DFT results

Calculations on NaAlH4 (I41/a) with DFT-r2SCAN yield a position of the strongest infrared absorption band of 1720 cm^-1, an intensity of the strongest IR band of 1893 km/mol, a combined IR intensity of all vibrational modes of 7010 km/mol and a highest longitudinal-optic (LO) polar mode frequency of 1795 cm^-1. With DFT-r2SCAN, we obtain for CaGaO(BO$_{3}$) (Ccc2) a position of the strongest infrared absorption band of 1236 cm^-1, an intensity of the strongest IR band of 1094 km/mol, a combined IR intensity of all vibrational modes of 4680 km/mol and a highest longitudinal-optic (LO) polar mode frequency of 1369 cm^-1. With r2SCAN+rVV10 and r2SCAN, we obtain for AgCd$_{2}$GaTe$_{4}$ (I$\bar{4}$2m) a position of the strongest infrared absorption band of 199 cm^-1, an intensity of the strongest IR band of 306 km/mol, a combined IR intensity of all vibrational modes of 974 km/mol and a highest longitudinal-optic (LO) polar mode frequency of 210 cm^-1. Calculations on Ba$_{4}$PtO$_{6}$ (R$\bar{3}$c) with DFT-r2SCAN yield a position of the strongest infrared absorption band of 409 cm^-1, an intensity of the strongest IR band of 2369 km/mol, a combined IR intensity of all vibrational modes of 6666 km/mol and a highest longitudinal-optic (LO) polar mode frequency of 522 cm^-1.